Calculated properties

r²SCAN+rVV10 run on Lu2MoO6 [I-42m] (remark: doubtful) finished: hole mass (harmonic mean over directions) = 2.107 m_e
HSE06 hybrid DFT run on In2Ga3AlAs6 [P-4m2], Sn substituting for Ga (site 2 of 2), 1 in 6 (remark: doubtful: it includes the strain energy of another functional's geometry) finished: substitution energy = 1.6 eV